DFT results

Compound, Symmetry, Theory, Mean Bader effective charge QB of Ca [e], Mean Bader effective charge QB of Ni [e], Mean Bader effective charge QB of Zn [e]
Ca2Ni2Zn15, R-3m, r2SCAN, 1.37, -0.28, -0.14